Simulation summary

Formula	Space group	System	Theory	Remark	Result
Au	Fm-3m, no. 225	niobium on the gold sublattice at the γus configuration for (111) slip by 1/6[11-2]	RPBE on r2SCAN geometries	not checked against measurements	E_seg at the site nearest the fault plane, negative for binding 0.118 eV; minimum segregation energy among sites near the fault, negative if attractive 0.009 eV
3C-SiC	F-43m, no. 216	Cu atom occupying a Si lattice site	hybrid DFT (HSE06)	this method missed its lab check on levels	full width at half maximum of the emission band at 300 K for hole capture at charge -1 0.35 eV
V_Ge near the interface of Si0.5Ge0.5 grown pseudomorphically on Si(001)	-	3.5 Å into Si0.5Ge0.5 from interface no. 1, site having 2 Ge and 2 Si atoms as bonding partners	TASK	one site in one model; the same calculation in HSE06 missed its lab check	thermodynamic charge-state transition energy (-1/-2) from the valence band top of Si0.5Ge0.5 0.22 eV
amorphous indium gallium zinc oxide with an atomic ratio of In:Ga:Zn = 3:2:1	-	In atom (bonded to 5 O; 3.47 Å from the defect) at interstitial H (charge -1; as H on metal; nearest metals In at 1.9 Å, In at 1.9 Å, Zn at 2.7 Å, In at 3.2 Å and In at 3.3 Å)	LAK on r2SCAN geometries	such values missed their lab check, which had only other elements; a learned potential made the glass; usually not the lowest form at this charge	¹¹⁵In nuclear quadrupole coupling constant (C_Q) -311 MHz
charge-compensated Ca-doped HfO2, space group Pbcn (No. 60), 3.12% cation-site doping, 1.56% of O sites vacant	-	zero pressure, one Hf31CaO63 SQS	r2SCAN+rVV10	not checked against measurements	min(apc, bpc, cpc) 4.925 Å; intermediate edge length of the pseudocubic cell 5.206 Å; longest pseudocubic lattice parameter 5.681 Å
amorphous indium gallium zinc oxide with an atomic ratio of In:Ga:Zn = 1:3:2	-	O atom (bonded to 1 Ga and 3 Zn; to 1 Ga and 2 Zn without the defect; 3.81 Å from the defect) at an O vacancy holding one H (charge +1; as H on metal; the missing O was bonded to 1 Ga and 3 Zn; nearest metals Ga at 1.7 Å, Zn at 2.1 Å, Zn at 2.1 Å, Zn at 2.3 Å and Ga at 3.0 Å)	HSE06 on r2SCAN geometries	such values missed their lab check; a learned potential made the glass	NQCC C_Q for ¹⁷O -3.81 MHz
dissociative electron attachment to gas-phase ZnHBr yielding Br⁻ and ZnH	-	-	ωB97M-V//ωB97X-D3(BJ)	not checked against measurements	thermochemical threshold at 0 K 0.78 eV
Si2H6* → 2 SiH3* on O-precovered Mo(110) (8.0 O/nm²)	-	slab area 1.12 × 10⁻¹⁴ cm² per cell	harmonic transition-state theory on rev-vdW-DF2	this method missed its lab check on clean surfaces' barriers; the layer rearranges into a higher form than its reference, and a lower one may exist; an adsorbed state may be short-lived	log10 of the reverse rate constant in s⁻¹ at 300 °C, per site at unit coverages 4.3